Simulation summary

| Crystal | Space group | Case | Method | Remark | Result |
|---|---|---|---|---|---|
| TiSi₂ | Cmcm, orthorhombic | K impurity, Δμ_i ≤ 0 and vacancy E_f ≥ 0 as the only bounds on the rich limits, no limits from other compounds | PBEsol on r2SCAN geometries | the same calculation in r2SCAN missed its lab check | equilibrium activation energy for diffusion by the Si vacancy mechanism, relative to its most stable site (Ti-rich limit) 0.48 eV; Q (V_Si mechanism, equilibrium, Si-rich, from the most stable site) 2.94 eV |
| NiSi₂ | Fm3̄m, cubic | Rh impurity, Δμ_i ≤ 0 and vacancy E_f ≥ 0 as the only bounds on the rich limits, no limits from other compounds | PBEsol on r2SCAN geometries | the same calculation in r2SCAN missed its lab check; may not be converged with the cell's size; this route is in doubt | equilibrium activation energy for diffusion by the Si vacancy mechanism, relative to its most stable site (Ni-rich limit) 1.93 eV; Q (V_Si mechanism, equilibrium, Si-rich, from the most stable site) 3.61 eV |